Compound & Space group & Case & Method & Remark & Result \\
\hline
Mg3ZnO4 & Cm & - & HSE06 hybrid DFT & - & computed E$_{g}$ (direct) 4.315 eV \\
Ta13W3 & Amm2 & neutral H interstitial, 32-atom cell, W-rich & r2SCAN meta-GGA & - & formation energy E$_{f}$ -0.5 eV \\
Sn$_{3}$PtS$_{4}$Se$_{4}$ & P1 & - & r²SCAN+D3(BJ) & - & computed width of the largest electronic gap close to E$_{F}$ 0.830 eV; computed electronic gap between occupied and empty levels 0.830 eV \\
actinium oxychloride & P4/nmm & - & HLE17 & - & computed energy gap 5.4 eV \\
KNa$_{2}$PO$_{3}$S & Cm & Se$_{S}$, 1 out of 4 & HSE06 hybrid DFT & - & computed width of the largest electronic gap close to E$_{F}$ 5.049 eV; computed electronic gap between occupied and empty levels 5.049 eV \\
Pd$_{5}$Te & C2/m & - & HSE06 hybrid DFT & doubtful: the average over energy may be far from the value at the Fermi level itself, and can even change the other way & DOS within ~0.4 eV of E$_{F}$ 0.470 states/eV per atom \\
ZrMnPt$_{2}$ & I4/mmm & (100) facet, thickness t = 10.0 Å & mBEEF & - & WF 4.2 eV \\
Ga5Al3N5P3 & P3m1 & - & DFT-LDA & - & DOS within ~0.4 eV of E$_{F}$ 0.065 states/eV per atom \\
Zr$_{2}$Co$_{2}$Sn & P4/mbm & (101) facet, thickness t = 11.9 Å & HSE06 hybrid DFT & - & computed energy gap 0.0 eV \\
ScInN2 & R3m & O substituting for N (site 2 of 8), 1 in 24 & MACE-MPA-0 (machine-learned potential) & - & substitution energy E$_{sub}$ -2.9 eV \\
BaSrHgSn & F-43m & neutral Hg-on-Ba antisite, 32-atom cell, from the pure elements & r²SCAN+rVV10 & - & formation energy E$_{f}$ 2.0 eV \\
BaPb$_{3}$ & R$\bar{3}$m & (0001) facet, thickness t = 22.9 Å & GGA-PBEsol & - & DOS within ~0.2 eV of E$_{F}$ 0.516 states/eV per atom \\
Cu$_{3}$AsS$_{4}$ & P$\bar{4}$3m & Ni$_{Cu}$, 1 out of 12 & r2SCAN meta-GGA & - & a-axis length 5.254 angstrom; average bond length at the dopant site (4 nearest neighbors) 2.177 angstrom; volumetric strain based on volume per atom -0.330 % \\
D022 vanadium trialuminide & I4/mmm & Zr$_{Al}$ (site 1 of 2), 1 out of 27 & GGA-PBEsol & - & substitution energy E$_{sub}$ 0.6 eV \\
KTlO & C2/m & - & r2SCAN meta-GGA & - & computed E$_{g}$ (direct) 2.073 eV \\
TaFe$_{4}$In & F$\bar{4}$3m & N$_{i}^{0}$, supercell of 24 atoms & GGA-PBEsol & - & DOS within ~0.4 eV of E$_{F}$ 0.838 states/eV per atom; spin polarization near the Fermi level -14.24 %; net magnetic moment of the simulation cell (spin only) 23.27 μ_B; maximum site-projected spin moment 1.848 μ_B \\
B2 NiMn & Pm-3m & W substituting for Mn, 1 in 16 & r2SCAN meta-GGA & - & DOS within ~0.4 eV of E$_{F}$ 0.585 states/eV per atom; spin polarization near the Fermi level -47.96 %; net magnetic moment of the simulation cell (spin only) 72.61 μ_B; maximum site-projected spin moment 3.882 μ_B \\
UV$_{2}$ & Fd$\bar{3}$m & Va$_{V}^{0}$, supercell of 24 atoms & r2SCAN meta-GGA & doubtful: the average over energy may be far from the value at the Fermi level itself, and can even change the other way & DOS within ~0.4 eV of E$_{F}$ 1.715 states/eV per atom \\
Al5P2Sb3 & Imm2 & (100) surface, 6.2 Å film & HSE06 hybrid DFT & - & VBM depth below vacuum 5.5 eV \\
Ni$_{8}$Sb & I4/mmm & (100) facet, thickness t = 11.3 Å & vdW-DF-C09 & - & WF 4.4 eV \\
MgH6Cu3O6Cl2 & P-3m1 & P substituting for O, 1 in 18 & r2SCAN meta-GGA & - & net magnetic moment of the simulation cell (spin only) 8 μ_B; maximum site-projected spin moment 0.704 μ_B \\
Mo$_{6}$S$_{7}$Br & R$\bar{3}$ & two solute atoms far from each other & BEEF-vdW & doubtful: it includes the strain energy of another functional's geometry & pair interaction energy (negative = attractive) -0.083 eV \\
gallium diiodide & C2 & (100) facet, thickness t = 16.5 Å & HSE12s & - & computed E$_{g}$ (direct) 3.351 eV \\
Cu$_{2}$CdGeS$_{3}$Se & Cm & (010) facet, thickness t = 3.9 Å & GGA-PBEsol & - & VBM depth below vacuum 5.8 eV \\